First-principles data

r2SCAN run on Ir3Cu (C2/m) finished: N(EF) including spin-orbit coupling = 0.73 per eV per atom, SOC-corrected cohesive energy = 5.72 eV atom⁻¹
r2SCAN run on Zr6In2N (Fm-3m) finished: CIELAB lightness = 75, CIELAB a* = -1, CIE 1976 b* coordinate = -6, C* = 6
r2SCAN run on Ni₃Y₄Ge (Pmm2) finished: electric field gradient Vzz at Ge = -3.58 ×10²¹ V/m², EFG asymmetry parameter η at the Ge site = 0.07, abs(CQ) for Ge = 17.0 MHz, highest pure quadrupole resonance frequency of germanium = 2.82 MHz
r2SCAN run on LaSr₂F₇ (P3m1) finished: mh* (∥ c) = 2.3 mₑ
r2SCAN+U run on CeCa₂RbCl₈ (P2/m) finished: calculated E_gap = 2.14 eV
r2SCAN+rVV10 run on PdS2 (P21/c) finished: electron occupation of the 4d subshell per palladium atom = 8.9, occupied Pd 4d band centre relative to the VBM = -3.07 eV, electron occupation of the 3p subshell per sulfur atom = 4.3, occupied S 3p band centre relative to the VBM = -4.39 eV
r2SCAN+rVV10 run on PdTl₂I₂Br₄ (C2/m) finished: electron effective mass perpendicular to the bc plane = 0.23 mₑ, electron m* (∥ b) = 0.95 mₑ, electron effective mass along [001] = 1.4 mₑ
r2SCAN+rVV10 run on PuCuKTeS₂ (P2₁/m) finished: 3d-projected local density of states at the Fermi level per eV per copper atom = 0.14, 6d-projected local density of states at the Fermi level per eV per plutonium atom = 0.075, 5f-projected local density of states at the Fermi level per eV per plutonium atom = 1.81, 5s-projected local density of states at the Fermi level per eV per tellurium atom = 0.004, 5p-projected local density of states at the Fermi level per eV per tellurium atom = 0.27, 3p-projected local density of states at the Fermi level per eV per sulfur atom = 0.040